Simulation summary

optB88-vdW//r²SCAN+rVV10 gives Mo(CO)6 adsorbed on a full inhibitor layer of (dimethylamino)trimethylsilane (bound by SiMe3(NMe2) + H* → SiC3H9* + C2H7N; 2.8 per nm²), less one molecule per cell, on OH-terminated amorphous SiO2 (4.1 OH nm⁻²) (lateral cell area: 1.45 nm²) (remark: not checked against measurements; one patch of a glass that a learned potential made; the slab has a lower form) a molecular adsorption energy (negative if bound) of -0.80 eV.

HSE06 ΔSCF on r²SCAN geometries gives a N interstitial defect in corundum (alumina) (charge +3, atom: N with 3 O at 1.42 to 1.46 Å and 2 Al at 2.19 to 2.29 Å, part of the defect) (remark: such values missed their lab check; metastable, as the same atoms form a lower defect) a N 1s XPS chemical shift vs. N on the O site (q = -1) of 11.94 eV.

ωB97M-V//ωB97X-D3(BJ) gives the gas-phase ligand exchange SiH3N(CH3)2 + Zn(C2H5)2 → SiH2(CH2CH3)(N(CH3)2) + ZnH(C2H5) (remark: not checked against measurements) a ΔH‡ (298 K, singlet path, vs. separated reactants) of 82.7 kJ mol⁻¹.

r²SCAN+rVV10 predicts that LaAlO3 with the perovskite structure (I4/mcm phase, (001) film, biaxial strain of -2%) (remark: not checked against measurements) has an E(strained) − E(stress-free) of 47.7 meV per formula unit and a mean biaxial stress (negative if compressive) of -7.9 GPa.

r²SCAN+rVV10 predicts that monoclinic (P21/c) Hf0.5Zr0.5O2 with Al on 6.25% of the cation sites, Sc on 6.25% of the cation sites and compensating vacancies on 3.12% of the O sites (stress-free, one quasi-random Hf14Zr14Al2Sc2O62 cell) (remark: not checked against measurements) has a K_VRH of 173 GPa and a Hill-averaged shear modulus of 92 GPa.

harmonic transition-state theory on rev-vdW-DF2 predicts that the reaction Me-amd* → CH3NC(CH3)NCH2* + H* on Al/Rh-terminated RhAl(110) (Me-amd: N,N'-dimethylacetamidinate) (remark: this method missed its lab check on barriers) has a log10 of the forward rate constant in s⁻¹ at 200 °C of 6.5, a log10 of the forward rate constant in s⁻¹ at 300 °C of 7.6, a log10 of the forward rate constant in s⁻¹ at 400 °C of 8.3 and a log10 of the site-normalized backward rate constant in s⁻¹ at unit coverages, 300 °C of 5.7.

transition-state theory on rev-vdW-DF2//r²SCAN+rVV10 predicts that tetrakis(dimethylamido)hafnium adsorbed on a full inhibitor layer of ethanol (bound by EtOH → C2H5O* + ½ H2; 5.4 per nm²) on bare Co(0001) slab (in-plane cell area 1.47 nm², pressure of the gas 10 Pa) (remark: not checked against measurements; with estimated vibrations) has a log₁₀ of the equilibrium fractional surface coverage of the undissociated molecule at 250 °C, reactions excluded of -10.5.

rev-vdW-DF2 on r²SCAN+rVV10 geometries predicts that one Ne atom in amorphous ZrO2 (at one cell's lowest site, centred 2.38 Å from the nearest atom of the undisturbed glass, closest contact Ne to Zr 2.52 Å) (remark: not checked against measurements; a learned potential made the glass) has an incorporation energy E_inc (free-gas reference, negative means bound) of 0.52 eV.

B2GP-PLYP-D3(BJ)//ωB97X-D3(BJ) gives the gas-phase ion-pair formation e⁻ + GeCl2(NMe2) → GeCl2⁻ + NMe2⁺ + e⁻ (remark: not checked against measurements; a ground state's spin is unsure; the ion is taken intact, though it has a lower isomer) a 0 K thermochemical limit for the reaction of 8.70 eV.

scalar-relativistic r²SCAN predicts that the isolated neutral Sc–Hf diatomic system (spin treatment: unrestricted, state: lowest found) has a twice the total spin projection (2S_z) at 0.7 Å of 1, a twice the total spin projection (2S_z) at 0.8 Å of 3, a twice the total spin projection (2S_z) at 0.9 Å of 3, a twice the total spin projection (2S_z) at 1 Å of 1, a twice the total spin projection (2S_z) at 1.1 Å of 3 and a twice the total spin projection (2S_z) at 1.2 Å of 3.

HSE06 on r²SCAN geometries gives an O atom (bonded to 1 In, 1 Ga and 1 Zn; 2.78 Å from the defect) at interstitial H (charge -1; as H on metal; nearest metals Ga at 1.7 Å, Ga at 1.8 Å, Ga at 2.5 Å, In at 2.8 Å and Ga at 3.2 Å) in a-InGaZnO4 model prepared by cooling at 270 K/ps (remark: such values missed their lab check; a learned potential made the glass; usually not the lowest form at this charge; includes a lasting rearrangement of the glass) a C_Q(¹⁷O) of 4.13 MHz.

PBEsol ΔSCF on HSE06 geometries predicts that an O atom (bonded to 4 Hf at 2.07 to 2.42 Å; 4.0 Å from the defect's centre; 2.9 Å into the amorphous HfO2 from the interface) at a Si dangling bond (backed by three Si) with Sb in place of the Si (charge 0; 0.3 Å into the Si from the interface) in a stack of HfO2-on-silicon system with (001) substrate orientation (remark: atoms' shifts narrowly missed their lab check; one small model of the interface) has a ΔBE(O 1s) vs. the interior mean of defect-free amorphous HfO2 of -0.08 eV, an initial-state contribution to the O 1s core-level shift relative to the mean line position inside defect-free amorphous HfO2 of 0.13 eV and a final-state term in ΔEB(O 1s), taking the interior mean of the defect-free amorphous HfO2 as zero of -0.21 eV.

r²SCAN+rVV10 gives tetragonal (P42/nmc) HfO2 with Ca on 3.12% of the cation sites, compensating vacancies on 1.56% of the O sites and uncompensated vacancies on 1.56% of the O sites (stress-free, one quasi-random Hf31CaO62 cell) (remark: the tetragonal cell is distorted, and is tetragonal only on average) an average Bader charge of Ca of 1.59 e, an average Bader charge of Hf of 2.69 e and an average Bader charge of O of -1.37 e.

r²SCAN+rVV10 gives a polar o-phase (Pca21) HfO2 (001) film with 6 layers of metal ions and vacuum on both sides (polarization axis c, +1.5% applied biaxial strain, 1 OH⁻ bound to the positively poled surface and as many H⁺ to the negatively poled one per 27 Å² cell) (remark: not checked against measurements) an average M–O_2c bond length on the positive polar face of 2.00 Å, a mean Bader charge qB of μ_2-O at the surface on the positive side of the polarization of -1.29 e, an average M–O_4c bond length on the positive polar face of 2.22 Å, a mean Bader charge qB of μ_4-O at the surface on the positive side of the polarization of -1.36 e, an avg. OH–cation bond length (CN 2, positive polar face) of 2.25 Å and an average Bader charge qB of OH bridging 2 cations on the positively polarised face of -0.71 e.

r²SCAN+rVV10 gives Mg and Ta co-doped wurtzite GaN (4.17% and 2.08% of cation sites, respectively) (cell and ions relaxed to zero stress, one Ga45Mg2TaN48 SQS cell, single ferroelectric domain) (remark: not checked against measurements) a C11 of 349 GPa, a C12 of 135 GPa, a C13 of 100 GPa, a C33 of 377 GPa and a C44 of 92 GPa.

CCSD(T)//ωB97X-D3(BJ) gives the gas-phase ion-pair formation e⁻ + As(NMe2)2 → As(NMe2)⁺ + NMe2⁻ + e⁻ (remark: not checked against measurements) a 0 K thermochemical limit for the reaction of 8.66 eV.

r²SCAN predicts that an O atom (bonded to 2 In and 2 Zn; 3.30 Å from the defect) at an O vacancy (charge +2; the missing O was bonded to 2 In and 2 Zn; nearest metals Zn at 2.3 Å, In at 2.5 Å, Zn at 2.6 Å, In at 3.1 Å and In at 3.3 Å) in amorphous multicomponent oxide with In, Ga and Zn cations in a mole ratio of 4:2:3 (remark: not checked against measurements; a learned potential made the glass; without the cell's charged background, about 0.2 eV higher per unit of positive charge; with the core hole its sign may differ) has an initial-state O 1s core-level shift (CLS) from the mean O binding energy in the defect-free film of 0.19 eV and an initial-state ΔBE(O 1s) vs. the same atom without the defect of 0.25 eV.

r²SCAN gives an O atom (bonded to 3 In and 1 Zn; 3.13 Å from the defect) at an O vacancy holding one H (charge +1; as H on metal; the missing O was bonded to 2 In and 2 Zn; nearest metals Zn at 2.0 Å, In at 2.2 Å, In at 2.2 Å, Zn at 2.5 Å and Zn at 3.5 Å) in amorphous multicomponent oxide with In, Ga and Zn cations in a mole ratio of 2:1:1 (remark: such values missed their lab check; a learned potential made the glass) a C_Q(¹⁷O) of 1.41 MHz and a ηQ of 0.09.

r²SCAN gives Al-site Ag at the [1-10] symmetric tilt Σ3 (112) grain boundary in CsCl-type NiAl (Al-site substitution at the site of greatest compression, GB area per solute 0.80 nm²) (remark: not checked against measurements) an E_seg vs. substitutional solute in bulk NiAl (E_seg < 0: segregation favored) of 0.01 eV.

PBEsol on r²SCAN geometries gives an interstitial Zn atom in a-SiOₓ (x = 1.75) (charge state +2, EF at midgap, averaged over the lowest-energy site of each cell) (remark: not checked against measurements; the glass is a bond-switching model) a formation energy in the Zn-rich limit (bulk Zn reference) of 4.14 eV and a solution energy (atomic Zn reference) of 2.56 eV.

rev-vdW-DF2 predicts that Fe_Mo–H_ad complex in free-standing monolayer 2H-MoS2 (remark: not checked against measurements) has a formation energy when neutral (from bcc Fe, H2 gas and bcc Mo) of 3.08 eV.

r²SCAN predicts that H on Ge's site in diamond-cubic Ge (space group Fd-3m) (charge -3, H relaxed off the site, like an interstitial beside a vacancy) (remark: rough, as its electronic state depends on the k-points) has a shortest H–Ge distance among the neighbors of H and of its initial site of 1.55 Å, a hydrogen–germanium separation (2nd–4th closest Ge atoms neighbouring H or its initial position) of 2.56 Å and a hydrogen–germanium separation for the 5th to 7th nearest Ge atoms in the combined coordination environment of H and its original site of 3.26 Å.

harmonic transition-state theory on optB88-vdW//rev-vdW-DF2 gives the reaction MoO* → Mo* + O* on Si-terminated Mo5Si3(110) (remark: the same calculation in rev-vdW-DF2 missed its lab check on barriers; the saddle has no imaginary mode on a rigid slab) a log10 of the forward rate constant in s⁻¹ at 200 °C of 4.7, a log10 of the forward rate constant in s⁻¹ at 300 °C of 6.0, a log10 of the forward rate constant in s⁻¹ at 400 °C of 6.9 and a log10 of the site-normalized backward rate constant in s⁻¹ at unit coverages, 300 °C of 8.6.

GGA-PBEsol predicts that wurtzite AlN with In on 16.7% of the cation sites, with the dopants filling adjacent basal planes in turn (stress-free, Al40In8N48 cell) (remark: the same calculation in HSE06 missed its lab check) has a calculated E_gap (counting any defect levels) of 2.21 eV.

ωB97M-V/SMD//B3LYP-D4 gives the wet chemical oxidation of the Ge-Si bond in SiGe (cluster model GeHF2-SiH3) by aqueous H2O2 (3 more waters included explicitly, 1 mol dm⁻³ etchant, oxidation proceeds stepwise) (remark: this method missed its lab check) a Gibbs energy change ΔG for forming the prereaction complex from the separated reactants at 25 °C of 20.4 kJ mol⁻¹, a Gibbs free energy change from the isolated reactants to the first intermediate, in which the bond remains intact, at 25 °C of 47.3 kJ mol⁻¹, a Gibbs energy of the second reaction intermediate referenced to the infinitely separated reactants (after bond scission, with no group in its place, 25 °C) of 27.6 kJ mol⁻¹, a Gibbs energy of the third transition state relative to the separated reactants (Ge-O forms, O-O breaks and H transfer, 25 °C) of 85.4 kJ/mol and a free energy of the product complex with respect to the isolated reactants at 25 °C of -436.0 kJ mol⁻¹.

PBEsol on r²SCAN geometries predicts that slip by [010] on (101) in TiSi (titanium monosilicide) (space group Pnma, orthorhombic) (cut between planes with d = 1.02 Å, axes chosen so that a > c > b) (remark: not checked against measurements) has an unstable SFE with both in-plane and out-of-plane relaxation of 2013 mJ/m².

CCSD(T)//ωB97X-D3(BJ) predicts that the gas-phase dissociative ionization e⁻ + AlMe3(AsH3) → AlMe3⁺ + AsH3 + 2 e⁻ (remark: not checked against measurements) has a 0 K thermochemical limit for the reaction of 9.28 eV.

ωB97M-V/C-PCM//B3LYP-D4 predicts that H3PO4-induced Si–O scission of Si(NH2)(OH)2-OSiH3 (SiON cluster model) in water (with 3 extra explicit water molecules and 1 M etchant, via an associative route) (remark: this method missed its lab check) has a Gibbs energy change ΔG for forming the prereaction complex from the separated reactants at 25 °C of -1.7 kJ mol⁻¹, a Gibbs free energy of the first intermediate (adduct) relative to the separated reactants at 25 °C of -35.7 kJ mol⁻¹, a ΔG(separated reactants → adduct Int2) at 25 °C of 28.1 kJ mol⁻¹, a free energy at 25 °C of the third activated complex (cleavage of the Si-O bond) with the separated reactants taken as zero of 34.8 kJ mol⁻¹ and a free energy of the product complex with respect to the isolated reactants at 25 °C of 21.1 kJ mol⁻¹.

ωB97M-V//ωB97X-D3(BJ) gives the gas-phase dissociative electron attachment e⁻ + SiCl3(O2CH) → SiCl3 + O2CH⁻ (remark: not checked against measurements) a 0 K thermochemical limit for the reaction of 1.62 eV.

r²SCAN+rVV10//rev-vdW-DF2 predicts that ZnF on W(110) (remark: the same calculation in rev-vdW-DF2 missed its lab check; some starts fell apart, so it may be short-lived) has a reaction energy of formation from solid zinc, gaseous HF and gaseous H2 of -1.37 eV.

r²SCAN on r²SCAN+rVV10 geometries gives an O atom (bonded to 3 Si of the surface) of reacted O3 (split into 2 × O (on Si) and O (on Co and Si)) on Si-terminated bare CoSi2(111) surface (outermost trilayer Si-Co-Si) (adsorption density 0.91 nm⁻²) (remark: other products may be lower) a Q_Bader of O (ground state) of -1.72 e, a final-state Bader charge of O, including the core-hole charge of -1.07 e and a Bader electrons gained by the adsorbate upon core-hole creation (overestimates the charge transfer) of 0.37.

HSE06-D3(BJ)//r²SCAN+rVV10 predicts that the reaction Al(acac)2* + F* + Sn(acac)2(g) → Al(acac)3* + SnF(acac)(g) at a top Al atom (originally bonded to 5 F) on 5-coordinate surface site on α-AlF3(01-12) (lateral cell area of 1.92 nm²) (remark: not checked against measurements; a state may be metastable) has a reaction energy of the ligand's uptake of 1.07 eV.